Calculated properties

CaInGeH in P3m1; DFT-PBEsol; wavenumber of the lowest-lying optical phonon at the Brillouin zone centre (negative if imaginary): 123.6 cm⁻¹